Crystal; Space group; System; Theory; Remark; Result
hafnium diboride (HfB₂); P6/mmm, hexagonal; interstitial F atom (Fᵢ), energetically preferred site, F with 3 Hf and 8 B neighbors, referenced to F₂ gas; RPBE on rescaled r2SCAN geometries; not checked against measurements; "solution energy E_sol excluding zero-point energy 3.61 eV; solution energy including r2SCAN zero-point energy 3.67 eV"
gaseous Zr(NH2)(NMe2)2; -; name: amidobis(dimethylamido)zirconium; G0W0@ωB97X-D3(BJ)//ωB97X-D3(BJ); not checked against measurements; "binding energy of occupied level 1, counted from the highest, with levels of like energy grouped 5.5 eV; binding energy of occupied level 2, counted from the highest, with levels of like energy grouped 8.1 eV; binding energy of occupied level 3, counted from the highest, with levels of like energy grouped 8.5 eV; binding energy of occupied level 4, counted from the highest, with levels of like energy grouped 9.3 eV; binding energy of occupied level 5, counted from the highest, with levels of like energy grouped 10.9 eV; binding energy of occupied level 6, counted from the highest, with levels of like energy grouped 12.3 eV"
gaseous MoCp2Cl2; -; name: dichlorobis(cyclopentadienyl)molybdenum; binary-encounter-Bethe (BEB) theory on G0W0 levels//ωB97X-D3(BJ); not checked against measurements; "total electron-impact ionization cross section at 8 eV 0.260 Å²; total electron-impact ionization cross section at 10 eV 1.37 Å²; total electron-impact ionization cross section at 12 eV 4.03 Å²; total electron-impact ionization cross section at 15 eV 8.84 Å²; total electron-impact ionization cross section at 20 eV 17.0 Å²; total electron-impact ionization cross section at 30 eV 28.3 Å²"
hydroxylated wurtzite ZnO(0001) with a bridging OH density of 5.6 × 10¹⁴ cm⁻²; -; "surface Zn atom (bonded to 4 O; 1.3 Å below the adsorbate-free surface's top heavy atom; one of 2 alike) beside intact adsorbed BF3, adsorbed at an areal density of 0.92/nm²"; r2SCAN ΔSCF on r2SCAN+rVV10 geometries; "its lab check passed, but had no case like this; the slab has an unscreened polarization field; a bond of the surface opens"; final-state relaxation term in BE(Zn 2p3/2) − BE(substrate Zn 2p3/2) 0.26 eV
bcc Mo Σ3(110) twist GB with Sc solute; -; solute in place of Mo, solute density per area 4.75 nm⁻²; r2SCAN + Landauer transport; "this method missed its lab check on pure metals' clean boundaries; the solute hardly binds there; the solute's site lies off the boundary plane; the solute changed the boundary's structure; may not be converged"; "added area-specific resistance vs. the undoped boundary 0.389 fΩ m²; areal resistance 1.15 fΩ m²; average electron reflection coefficient 57.1 %; area-normalised Landauer conductance, G/A 0.4966 ×10¹⁵ S/m²"
bare Pt(111) slab; -; "O atom (in C3NiO3; bonded to C; O-C 1.16 Å; one of 2 alike) of the adsorbed product of the step Ni(CO)4 → Ni(CO)3* + CO*, adsorbed at an areal density of 0.94/nm²"; RPBE ΔSCF on r2SCAN+rVV10 geometries; "not checked against measurements; the program warned about the relaxation's electronic state; the product may have lower forms"; O 1s BE shift (after adding the work function of the surface without adsorbates, reference: O attached to C in Ni(CO)₄ vapor) -3.15 eV
α-gallium(III) nitride; -; complex formed by a Ga-site vacancy and a Si substitutional on Ga (V_Ga–Si_Ga), N↑ − N↓ equivalent to 1 μB at q = -1 and 0 μB at q = -2; DD-r2SCAN; such values missed their lab check; "emission bandwidth at 0 K for electron capture by a center of charge -1 0.44 eV; PL FWHM (0 K, hole capture, initial charge -2) 0.39 eV"
hydrogenated amorphous silicon carbide (SiC:H) with 42% H (modelled as Si40C44H60); -; reaction Si-CH3 + HBr → Si-Br + CH4 of one molecule with one Si-CH3 bond, at one 1.89 Å bond picked for a low product, with the attacked Si bonded to 4 C, and the leaving C to 3 H and 1 Si at angles of 104°, 109° and 122° to the bond, with the molecule beside it, before it reacts; r2SCAN+rVV10; the glass is a bond-switching model; "distance of the departing carbon atom from the attacked silicon atom 1.89 Å; Si–Br distance (attacked atom to the molecule's Br) 5.86 Å; interatomic distance between the reacting molecule's Br and the migrating H 1.48 Å; C···H distance (leaving atom to transferred atom) 3.97 Å"
SiCl4 adsorbed on Co/Si-terminated CoSi(100) precovered with 1.3 iPr-amd per nm²; -; 1.56 nm² cell, iPr-amd: N,N'-diisopropylacetamidinate; rev-vdW-DF2; -; "net atoms-in-molecules (AIM) charge of the adsorbate -0.07 e; work function change upon adsorption, ΔΦ -0.03 eV; harmonic ν_max of the adsorbate 587 cm^-1"
trisilicon tetranitride (Si₃N₄); P31c, trigonal; α-Si₃N₄ structure type, [21̄1̄0] uniaxial tensile loading, transverse and shear stresses relaxed; RPBE; the same calculation in r2SCAN missed its lab check; ideal tensile strength σ_ideal at the first Cauchy stress maximum 45.0 GPa
zinc-blende gallium(III) antimonide; -; Sb-site vacancy (V_Sb), N↑ − N↓ equivalent to 1 μB at q = 0 and 0 μB at q = -1; DD-r2SCAN; "one charge is never the lowest (negative U); the same atoms are lower as another defect"; "acceptor ionization energy (0/−1) 0.36 eV; Ec − ε(0/−1) 0.34 eV"
the reaction CH3NC(CH3)O* → CH3C(O)NCH2* + H* on Cu(111); -; -; r2SCAN+rVV10//rev-vdW-DF2; not checked against measurements; energy change of the surface reaction, each species adsorbed on its own 0.58 eV
rutile GeO2; P42/mnm; vanadium (V, which isn't a vacancy) on Ge's site, charge 0, spin 1/2, about D2h symmetry, nucleus: Ge with 6 O at 1.87 to 1.92 Å, 2.89 Å from the atom with the most spin, mean of 2 alike; r2SCAN on HSE06 geometries; the isotropic part lacks core polarization; "isotropic ⁷³Ge hyperfine constant -36.2 MHz; b(⁷³Ge) (hyperfine tensor with A∥ = a + 2b) -0.48 MHz"
saturated AlN(101̄0) with one Al–NH₂ bond per topmost Al and one N–H bond per topmost N; -; band of the symmetric N-H stretch of weakly hydrogen-bonded NH2 bonded to Al (6 modes per cell) at the reacting site before the step N-H* + MoO2Cl2 → N-MoO2Cl* + HCl, 0.9 nm² surface cell; r2SCAN+rVV10; not checked against measurements; IR intensity per cell from the dynamic dipole normal to the surface 1.6 km/mol
α-Al2O3; R-3c; Ca on Al's site, charge 0, spin 1/2, about C1 symmetry, nucleus: Ca with 6 O at 2.08 to 2.31 Å, part of the defect, 2.15 Å from the atom with the most spin; HSE06; -; "CQ(⁴³Ca) -4.96 MHz; η_EFG 0.57; atomic spin population (Voronoi partitioning) 0.015 electrons; site-projected net spin of s character (PAW sphere) 0.003 electrons; site-projected net spin of p character (PAW sphere) 0.006 electrons; d-projected spin magnetization within the atom's PAW sphere 0.007 electrons"
zinc-blende aluminium antimonide; -; Ag substitutional on Al (Ag_Al); r2SCAN+rVV10 with HSE06 band edges; -; "most positive stable charge state 0.00 e; lowest stable charge state q -2 e"
amorphous GeS2; -; reaction S-S + H2 → S-H + H-S of one molecule with one S-S bond, mean over 2 typical bonds; rev-vdW-DF2 on r2SCAN+rVV10 geometries; "barely checked against measurements; a learned potential made the glass; probably about 0.2 eV too low, to judge by coupled cluster on molecules; many such bonds gave no path"; activation energy Ea from the lowest-energy pre-reaction state at the bond 1.91 eV
a-InGaZnO (In:Ga:Zn = 1:4:1); -; "In atom (bonded to 6 O; 3.69 Å from the defect) at an O vacancy (charge +2; the missing O was bonded to 1 In, 2 Ga and 1 Zn; nearest metals Ga at 1.9 Å, Zn at 2.2 Å, In at 2.3 Å, Ga at 2.4 Å and Ga at 3.5 Å)"; r2SCAN; "such values missed their lab check, which had only other elements; a learned potential made the glass; includes a lasting rearrangement of the glass; the sign means little, as η is near 1"; "indium-115 quadrupolar coupling C_Q 229 MHz; quadrupolar asymmetry 0.95"
a-GaZnO (Ga:Zn = 2:1); -; "interstitial H (charge -1; with two electrons trapped on metals)"; r2SCAN; "not checked against measurements; a learned potential made the glass; without the cell's charged background, about 0.2 eV higher per unit of positive charge; with the core hole its sign may differ; some sites may ionize in a larger cell; some sites aren't minima in HSE06; most sites include a lasting rearrangement of the glass"; "defect-induced change in the average initial-state 1s binding energy of the same non-hydroxyl oxygen atoms within 4 Å of the defect (mean across 34 sites) -0.07 eV; initial-state O 1s binding energy shift (averaged over non-hydroxyl O within 4 Å of the defect, relative to the same atoms in the defect-free structure, minimum of 34 sites) -0.37 eV; maximum over 34 defect sites of the mean initial-state O 1s core-level binding-energy shift of non-hydroxyl O atoms within 4 Å of the defect, relative to the same atoms without the defect 0.18 eV"
Ni₂Al₃; P3̄m1, trigonal; interstitial S atom (Sᵢ), ground-state site, S displaces host Ni from its site, 7-fold Al coordination, ejected Ni off the lattice, S supplied by H₂S, H₂ released; PBEsol on rescaled r2SCAN geometries; "not checked against measurements; the lowest interstitial has a host atom off its site, which may take a high barrier to reach; in the undisturbed crystal it would dissolve less, bind to vacancies more strongly and perhaps move faster"; "solution energy E_sol excluding zero-point energy 1.25 eV; solution energy including r2SCAN zero-point energy 1.16 eV"
a-InGaZnO (In:Ga:Zn = 3:2:1); -; "Ga atom (bonded to 5 O; 2.38 Å from the defect) at interstitial H (charge -1; as a hydroxyl; nearest metals Zn at 2.4 Å, Ga at 2.4 Å, Ga at 2.5 Å, Ga at 2.7 Å and In at 2.9 Å)"; LAK on r2SCAN geometries; "such values missed their lab check; a learned potential made the glass; metals trap two of the electrons, and in HSE06 such forms are almost never as stable as charge +1; includes a lasting rearrangement of the glass; the sign means little, as η is near 1"; ⁷¹Ga NMR quadrupolar coupling parameter C_Q -21.2 MHz
shorted parallel-plate capacitor made of (0001)-oriented WZ Zn₀.₆₇Mg₀.₃₃O and (111)-oriented, vanadium-terminated VN electrodes; -; rock-salt VN contacts strained to fit a film 8 cation layers thick, ordered alloy with the less common cation in zigzag chains, single polarization domain; PBEsol on r2SCAN+rVV10 geometries; "the same calculation in HSE06 missed its lab check; an electrode reconstructed; an interface reacted; carriers spilled into the film in r2SCAN+rVV10, so barriers and fields reflect a pinned band edge, not the interface"; "n-type SBH (polarization away from the interface) -1.22 eV; Schottky barrier for electrons ΦBn (P toward the contact) 0.11 eV; Φp (P pointing away from the interface) 2.81 eV; p-type Schottky barrier with polarisation pointing towards the interface 1.48 eV"
substitutional Pt at the Mo site 1.2 Å below the Si-terminated (101̄1) surface of hexagonal MoSi₂; -; -; RPBE on rescaled rev-vdW-DF2 geometries; the same calculation in rev-vdW-DF2 missed its lab check on pure metals; "substitutional formation energy E_form (Pt supplied by solid platinum, Mo removed to solid molybdenum) 0.07 eV; energy of segregation from the corresponding site 4.6 Å deep to this site (negative if favorable) -1.14 eV"
the reaction CHCHCHC* + O* → CCHCHC* + OH* on Rh(100); -; -; r2SCAN+rVV10//rev-vdW-DF2; the same calculation in rev-vdW-DF2 missed its lab check; ETS − EIS, with the reactants adsorbed separately as the initial state 0.96 eV